fluorine impurity at the (11-23)[1-100] symmetric tilt boundary in hexagonal close-packed ruthenium, most energetically favourable site, 1 impurity atom per 0.83 nm² / r²SCAN / distance from the F solute to the nearest Ru atom 2.17 Å / F solute charge from Bader analysis -0.71 e / site volume of the F solute from Voronoi tessellation 14.8 Å3